HSE06 predicts that a (10-10) slab of scandium iron selenide Sc6FeSe2 (P-62m) (19.0 Å film) has a work function φ of 3.03 eV.
r2SCAN predicts that the (010) surface of LaO2 (P-1) (12.7 Å film) has a work function φ of 3.76 eV.
HSE06 predicts that a (001) slab of BNZr2 (Cmcm) (12.7 Å film) has a work function φ of 3.14 eV.
HSE06 gives a (110) slab of Sn-Au compound SnAu (about 15 Å thick, with Bi for the outermost Sn) a work function φ of 4.15 eV.
r2SCAN predicts that a (110) slab of Nb-Ni compound NbNi (P4/mmm) (5.7 Å film) has a work function φ of 4.07 eV.
PBEsol gives the (100) surface of Fe3Co (P4/nmm) (7.0 Å film) a work function φ of 4.01 eV.
r2SCAN gives a (11-20) slab of La-Pt-Pd-In compound LaPtPdIn (R3m) (4.6 Å film) a work function φ of 3.79 eV.
r2SCAN+SOC predicts that a (10-10) slab of hafnium rhodium germanide HfRhGe (P-62m) (5.7 Å film) has a work function φ of 4.06 eV.